Simulation summary

Within rigid-ion Morse (force field), Ba7CaO8 in P-6m2 (remark: doubtful: the cell and its end members may not have kept one structure) is found to have an enthalpy of mixing ΔH_mix from the P63/mmc end members BaO and CaO of 42.69 meV per atom.
Within PET-OMat-S+D3(BJ) (machine-learned potential), BaCaO2 in Pmma (remark: doubtful: the cell and its end members may not have kept one structure) is found to have an enthalpy of mixing ΔH_mix from the P63/mmc end members BaO and CaO of 187.4 meV per atom.